Formula; Symmetry; System; Method; Remark; E_surf [J/m²]
Sb2SiO5; P21; (011) surface; r²SCAN; perhaps lowered by a distortion; 0.13
Hf2Ta4Os2Rh5Sb5Te2; C2; (001) slab; r²SCAN; -; 1.36
Cr3Be3C; Fd-3m; (110) slab; r²SCAN; -; 2.77
Rb2PdGeO4; P-1; (10-1) slab; r²SCAN; -; 0.70
Sn2NF; Pccm; (110) slab; r2SCAN+rVV10; perhaps lowered by a distortion; 0.42
AlHfTaO6; Pbcn; (010) slab; r²SCAN; -; 1.47
Ti3Ta5Ir8Cu3Si8; Amm2; (144) slab; r²SCAN; may be polar; 2.25
Hf2Ta4Rh5Ir2Sb7; C2; (421) surface; r²SCAN; may be polar; 1.79
Sc2TaS6; R-3; (10-17) slab; r2SCAN+D4; -; 0.25
ZnFe3Ga28N32; P3m1; (10-10) slab; PBEsol; -; 1.61
cubic antiperovskite Ca3SnO; -; (211) slab; r²SCAN; -; 0.99
Ta3Re4Al; I4/mmm; (101) slab; PBEsol; -; 3.47